Simulation summary

Q: What does r2SCAN+rVV10 give for a neutral Bi vacancy in tetradymite (Bi2Te2S) (space group R-3m) (Bi-rich) (remark: ends as Te on Bi's site beside a vacancy of Te)?
A: The unrelaxed formation energy is 3.05 eV.

Task: estimate the r2SCAN result for a neutral silicon monovacancy in LaAlSi₂ (space group P-3m1, No. 164) (site 2d at 1/3 2/3 0.01, Si-rich).
Answer: unrelaxed formation energy 0.63 eV

Q: What does r2SCAN give for a neutral aluminum monovacancy in Zr₄Al₃ (space group P6/mmm, No. 191) (Al-rich)?
A: The unrelaxed formation energy is 3.20 eV and the change of net moment is 0.0 μB.

Q: What does r2SCAN give for a neutral palladium monovacancy in Ni3Ti-type TiPd₃ (site 6g at 0.5 0 0, Pd-rich)?
A: The unrelaxed formation energy is 2.17 eV and the change of net moment is 0.0 μB.